DFT results

When Bi4Rh2Mg (R-3m, No. 166) is calculated with r²SCAN+rVV10, the avg. Bader charge (Mg) is 1.54 e, the avg. Bader charge (Rh) is -0.79 e and the avg. Bader charge (Bi) is 0.01 e.

When BiZn2Pd6 (C2/m, No. 12) is calculated with r2SCAN, the avg. Bader charge (Pd) is -0.25 e, the avg. Bader charge (Zn) is 0.50 e and the avg. Bader charge (Bi) is 0.54 e.